DFT results

At the r²SCAN level, tetragonal NbCo₃In₂ (P4/mmm, #123) shows a first-neighbor distance r(Nb–Co) of 2.63 Å and a first-neighbor distance r(Co–In) of 2.72 Å.